Simulation summary

[r2SCAN+U] Mg₇Ni₂Mn₇O₁₆ (P-42m), (110) face: γ_surf = 0.9 J/m²
[r2SCAN+U] Li₈Mn₃Ti₄O₁₅ (Cm): incompressibility = 110 GPa
[r2SCAN meta-GGA] ScVO4 (P2/c): shear elastic modulus = 44 GPa, E = 121 GPa
[r2SCAN+rVV10] CdZn₂TeSe₂ (Cc), (010) face: ionization energy = 5.8 eV
[GW (G0W0 from HSE06)] Ba₂TiO₄ (I4/mmm): computed E_gap = 4.0 eV
[r2SCAN meta-GGA] V₅Mn₂Zn₃ (C2/m) (remark: the magnetic order is undecided): magnetization M = 0.0 μB per atom
[r2SCAN+rVV10] PdIn2Se4 (I4/m): V/N = 26 Å³/atom
[r2SCAN+rVV10] MoPt3P5 (P3m1) (remark: the magnetic order is undecided): magnetization M = 0.1 μB per atom
[r2SCAN meta-GGA] InTi₃N₃ (P4/mmm): ρ = 5.64 g/cm³, signed distance to the hull of all other phases (positive above) = 213 meV atom⁻¹, cohesive energy per atom = 5.85 eV atom⁻¹, DOS(EF) = 0.45 per eV per atom
[HSE06 hybrid DFT] ZnMnSe2 (I-42d): computed minimum vertical gap between the valence and conduction bands = 2.95 eV
[AFQMC on cohesion (with the RPA's size correction)] TiGe2O6 (C2/c): AFQMC atomization energy per atom = 5.51 eV atom⁻¹, fraction of the cohesive energy due to electron correlation = 41 %
[r2SCAN meta-GGA] LiFe₃Co₃P₄ (P-6m2): shear elastic modulus = 104 GPa, E = 261 GPa
[r2SCAN+U] CrNb2O6 (P42/mnm): ρ = 5.52 g/cm³, signed distance to the hull of all other phases (positive above) = 4 meV atom⁻¹
[r2SCAN meta-GGA] TaCo₃ (R-3m): formation energy from the elements = -0.1 eV atom⁻¹
[r2SCAN meta-GGA] BaSr₅As₃ (C2/c): ρ = 3.86 g/cm³, signed distance to the hull of all other phases (positive above) = 29 meV atom⁻¹, cohesive energy per atom = 3.29 eV atom⁻¹
[r2SCAN+rVV10] Li₂InBi (Fm-3m): ρ = 6.46 g/cm³, signed distance to the hull of all other phases (positive above) = 33 meV atom⁻¹, cohesive energy per atom = 2.50 eV atom⁻¹, DOS(EF) = 0.05 per eV per atom
[r2SCAN meta-GGA] LaCu₂InO₅ (P1): signed distance to the hull of all other phases (positive above) = 50 meV atom⁻¹
[r2SCAN meta-GGA] Th₂Se₃ (P4₂/nmc): ρ = 8.48 g/cm³, signed distance to the hull of all other phases (positive above) = 57 meV atom⁻¹, cohesive energy per atom = 5.80 eV atom⁻¹, DOS(EF) = 0.47 per eV per atom
[a learned potential, harmonic, on a structure that the potential relaxed and DFT didn't] La₂NiMnO₆ (R32): MLIP-predicted lowest ω_opt(Γ) (< 0 if imaginary) = 30 1/cm, MLIP highest zone-center phonon frequency without the non-analytical correction = 690 1/cm, lowest phonon frequency at cell-doubling wavevectors from a machine-learning potential (negative if imaginary) = 47 1/cm, frequency of the most unstable phonon mode with a machine-learned interatomic potential (negative, or 0 if all modes are stable) = 0 1/cm, phonon ω_max (MLIP) = 693 1/cm, average phonon frequency from a machine-learning interatomic potential = 326 1/cm
[r2SCAN meta-GGA] Cs₃BaI₅ (Cm): magnetization M = 0.0 μB per atom
[r2SCAN meta-GGA] Zr2TiO6 (I41/amd), (100) surface: γ_surf = 1.0 J/m²
[r2SCAN meta-GGA] YMn4C4 (I4/m), (310) surface: electron work function = 4.1 eV
[r2SCAN+rVV10] MgAg₄Bi₂ (C2/m): V/N = 23 Å³/atom
[r2SCAN+rVV10] ScSn₂Bi₃ (Cm): ρ = 8.34 g/cm³, signed distance to the hull of all other phases (positive above) = 75 meV atom⁻¹, cohesive energy per atom = 3.34 eV atom⁻¹, DOS(EF) = 0.26 per eV per atom
[r2SCAN meta-GGA] Mg₃RuO₆ (R-3): formation energy from the elements = -2.1 eV atom⁻¹
[r2SCAN meta-GGA] CsSrBr₃ (Pnma): shear elastic modulus = 7 GPa, E = 19 GPa
[r2SCAN meta-GGA] U₃Si (P4₂/mmc), NSP calculation: ρ = 15.52 g/cm³, cohesive energy per atom = 5.22 eV atom⁻¹, DOS(EF) = 2.507 per eV per atom; vs experiment: U3Si (ε, tetragonal, I4/mcm): density = 15.57 g/cm³ (298 K)
[HSE06 hybrid DFT] Sr₄CuO₅ (Immm): formation energy from the elements = -2.4 eV atom⁻¹
[r2SCAN meta-GGA] Nd₂Cu₄PdO₈ (P4/mmm) (remark: 4f levels left out): computed E_gap = 0.0 eV
[r2SCAN meta-GGA] Mo6AgC (Cm): ρ = 9.82 g/cm³, signed distance to the hull of all other phases (positive above) = 70 meV atom⁻¹, cohesive energy per atom = 5.51 eV atom⁻¹, DOS(EF) = 0.50 per eV per atom
[HSE06 hybrid DFT] NaSrRuSiO₆ (F-43m): formation energy from the elements = -2.0 eV atom⁻¹
[r2SCAN+rVV10] Tl₄SnS₃ (Cm): formation energy from the elements = -0.4 eV atom⁻¹